Simulation summary

Zn4HfTi5O16 (No. 8) | r2SCANh | computed bandgap energy 3.7 eV
SrV4O9 (No. 85) | r2SCANh | computed bandgap energy 3.2 eV